Computed values

barium gold silicide (Ba4AuSi22) (Ama2) | r2SCAN meta-GGA | heat of formation: -0.21 eV atom⁻¹
C14H14MnN2O5S2 (C2/c) | r²SCAN+rVV10 shifted to the HSE06 gap | direct absorption onset at α = 1 μm⁻¹: 3.62 eV | calculated offset of the absorption onset above the band gap: 0.29 eV | direct absorption onset at α = 10 μm⁻¹: 5.08 eV | direct optical absorption coefficient α at λ = 589 nm: 0.00 per μm | ideal solar cell efficiency for a 0.5 μm thick absorber with direct absorption only: 0.7 %
La2YScSe6 (P21/c) | r²SCAN+rVV10 shifted to the HSE06 gap | calculated offset of the absorption onset above the band gap: 0.20 eV | direct absorption onset at α = 10 μm⁻¹: 3.03 eV | direct optical absorption coefficient α at λ = 589 nm: 0.00 per μm | ideal solar cell efficiency for a 0.5 μm thick absorber with direct absorption only: 9.2 %
Gd-In compound Gd3In (Pm-3m) | r2SCAN meta-GGA | position of the reflectivity dip: 390 nm | R_min at the reflectivity dip: 39 %
C2H9N4O5P (P-1) | r²SCAN+rVV10 | 2p-projected electron count per C site in the occupied bands: 1.8 | VBM-referenced center of mass of the occupied C 2p partial DOS: -6.02 eV | 1s-projected electron count per H site in the occupied bands: 0.5 | VBM-referenced center of mass of the occupied H 1s partial DOS: -7.39 eV | 3p-projected electron count per P site in the occupied bands: 1.1 | VBM-referenced center of mass of the occupied P 3p partial DOS: -5.31 eV
La-Cu-Ga compound LaCu2Ga (P63/mmc) | r2SCAN meta-GGA | 4s-projected electron count per Ga site in the occupied bands: 1.2 | centroid of the occupied Ga 4s PDOS (EF = 0): -6.93 eV | 4p-projected electron count per Ga site in the occupied bands: 2.7 | centroid of the occupied Ga 4p PDOS (EF = 0): -2.58 eV
Mg-Pt-Zn compound MgPt2Zn6 (C2/m) | r2SCAN meta-GGA | worst-axis resistivity scaling figure of merit ρ0 × λ: 14.8 ×10⁻¹⁶ Ω m²
lanthanum orthotellurate (La2TeO6) (P212121) | r2SCAN meta-GGA | average Bader charge of La: 2.23 e | average Bader charge of Te: 3.41 e | average Bader charge of O: -1.31 e
calcium nickel antimonide (CaNi2Sb2) (I4/mmm) | r2SCAN meta-GGA | average Bader charge of Ca: 1.43 e | average Bader charge of Ni: -0.28 e | average Bader charge of Sb: -0.43 e
Zr2PdPt5 (Pbam) | r2SCAN meta-GGA | interband imaginary permittivity ε″ at 0.5 eV: 0.60 | interband imaginary permittivity ε″ at 0.75 eV: 3.3 | interband imaginary permittivity ε″ at 1 eV: 10 | interband imaginary permittivity ε″ at 1.25 eV: 17 | interband imaginary permittivity ε″ at 1.5 eV: 27 | interband imaginary permittivity ε″ at 2 eV: 38
Y-Sc-Ru compound YSc3Ru2 (P4/mmm) | r2SCAN meta-GGA | spontaneous magnetization: 0.017 T | spin polarization at the Fermi level: 6 %
Ca-Pd-Pt compound Ca3Pd2Pt (P4/mmm) | r2SCAN meta-GGA | interband imaginary permittivity ε″ at 3 eV: 5.2 | interband imaginary permittivity ε″ at 5 eV: 3.5
Sc-Cu-Ag compound ScCu2Ag (Fm-3m) | r2SCAN meta-GGA | shortest Cu–Ag bond length: 2.71 Å | shortest Sc–Cu bond length: 2.71 Å
sodium cobalt hafnium fluoride (Na2CoHfF8) (Cmmm) | HSE06 hybrid DFT | largest absolute integrated magnetization in any Co atomic sphere: 2.57 Bohr magnetons
ScTa6C3S6 (C2/m) | r2SCAN meta-GGA | heat of formation: -1.21 eV atom⁻¹
Cr(O2)F4 (P-1) | r²SCAN+rVV10 | shear modulus: 9.5 GPa | modulus of elasticity in tension: 24.7 GPa | Poisson's ratio: 0.30 | D_calc: 2.92 g/cm³ | hydrostatic bulk modulus: 15.4 GPa | universal anisotropy index A^U: 8.1
Zn2Ga2Sn (I4/mmm) | r2SCAN meta-GGA | L* (CIELAB colour): 94 | a*: 0.00 | b* coordinate in CIELAB colour space: 0.00 | chroma (C*ab): 0.00
Mg2Pd2Zn3 (C2/m) | r2SCAN meta-GGA | interband imaginary permittivity ε″ at 0.5 eV: 74 | interband imaginary permittivity ε″ at 0.75 eV: 43 | interband imaginary permittivity ε″ at 1 eV: 29 | interband imaginary permittivity ε″ at 1.25 eV: 21 | interband imaginary permittivity ε″ at 1.5 eV: 14 | interband imaginary permittivity ε″ at 2 eV: 15
chromium manganese aluminum boride (CrMnAlB2) (Amm2) | r2SCAN meta-GGA | Fermi-level DOS projected onto Cr 3d orbitals (per eV per Cr atom): 0.79 | Fermi-level DOS projected onto Mn 3d orbitals (per eV per Mn atom): 0.80 | Fermi-level DOS projected onto Al 3p orbitals (per eV per Al atom): 0.11 | Fermi-level DOS projected onto B 2p orbitals (per eV per B atom): 0.078
C13H12N2O2 (Cc) | r²SCAN+SOC | magnitude of the valence-band spin splitting: 0.00 meV | energy separation of the spin-split conduction bands: 0.00 meV
zirconium nitride (Zr3N2) (P-3m1) | HSE06 hybrid DFT | calculated band gap Eg: 0.00 eV
C11H17ClPd (P-1) | HSE06 hybrid DFT | calculated band gap Eg: 4.24 eV
Rb2ZrSi3O9 (P63/m) | r2SCAN meta-GGA | average Bader charge of Rb: 0.89 e | average Bader charge of Zr: 2.80 e | average Bader charge of Si: 3.33 e | average Bader charge of O: -1.62 e
copper mercury nickel fluoride (CuHgNiF6) (P42nm) | r²SCAN+U | Vzz(Cu): 30.0 ×10²¹ V/m² | EFG asymmetry parameter η at the Cu site: 0.13 | magnitude of the Cu quadrupole coupling constant: 159 MHz | position of the highest-frequency peak in the copper NQR spectrum: 79.9 MHz | Vzz(Ni): -4.68 ×10²¹ V/m² | EFG asymmetry parameter η at the Ni site: 0.01
Hf4MoGe3 (I4/mcm) | r2SCAN meta-GGA | average Bader charge of Hf: 1.17 e | average Bader charge of Mo: 0.01 e | average Bader charge of Ge: -1.56 e
Y2Mn3FeGe4 (P-4m2) | r2SCAN meta-GGA | electronic density of states at the Fermi level N(EF): 0.48 per eV per atom
calcium tin tungsten oxide (CaSnWO6) (P-31c) | r2SCAN meta-GGA | K/μ: 2.13 | speed of sound (longitudinal): 5.34 km s⁻¹ | transverse speed of sound: 2.87 km s⁻¹ | Debye velocity: 3.21 km s⁻¹ | Debye temperature θD: 402 K | lower limit of lattice thermal conductivity: 1.1 W/m-K
thallium europium iodide (TlEuI3) (Cmcm) | r²SCAN+rVV10 | shortest Eu–I bond length: 3.19 Å | shortest Tl–I bond length: 3.44 Å
radium plutonium oxide (Ra2Pu2O7) (Imma) | r²SCAN+U | spontaneous magnetization: 0.36 T
Sc-Fe-Sn compound ScFe6Sn6 (P6/mmm) | r2SCAN meta-GGA | 5p-projected electron count per Sn site in the occupied bands: 3.0 | centroid of the occupied Sn 5p PDOS (EF = 0): -3.88 eV
chromium tetraphosphide (CrP4) (Cc) | r2SCAN meta-GGA | shortest P–P distance: 2.18 Å | shortest Cr–P bond length: 2.29 Å
titanium tantalum oxide (TiTaO4) (I41md) | r²SCAN+U | average volume of titanium atoms by Bader partitioning: 8.3 Å³ | average volume of tantalum atoms by Bader partitioning: 9.0 Å³ | average volume of oxygen atoms by Bader partitioning: 12.8 Å³